First-principles data

Within r²SCAN+rVV10 on rev-vdW-DF2 geometries, an ordered monolayer of the phosphonic acid C12H24F3O3P (R-PO(OH)2 → RPO3H* + ½ H2, R = 12,12,12-trifluorododecyl) on bare Ni(111) (4.81 molecules per nm², 1 per cell) (remark: not checked against measurements; uncertain by about 0.2 μB) is found to have a change in the ferromagnetic slab's spin moment on coating of 0.1 μB per molecule.
An ordered monolayer of the phosphonic acid C12H24F3O3P (R-PO(OH)2 → RPO3H* + ½ H2, R = 12,12,12-trifluorododecyl) on bare Co(0001) (3.81 molecules per nm², 1 per cell) was studied in optB88-vdW on rev-vdW-DF2 geometries (remark: not checked against measurements; uncertain by about 0.2 μB), where its change in the ferromagnetic slab's spin moment on coating equals 0.0 μB per molecule.